First-principles data

1. GeSi9 [Cm], boron-for-silicon substitution (B_Si) (site 3 of 9), 1 in 27: GFN1-xTB (tight binding) computed widest band gap in the vicinity of the Fermi level 0.486 eV, computed energy separation between the highest filled and lowest empty states 0.000 eV
2. HfZrGe2O8 [I-4m2], neutral zirconium on the germanium site (Zr_Ge) (site 2 of 2), 36-atom cell: HSE06 computed widest band gap in the vicinity of the Fermi level 6.139 eV, computed energy separation between the highest filled and lowest empty states 6.139 eV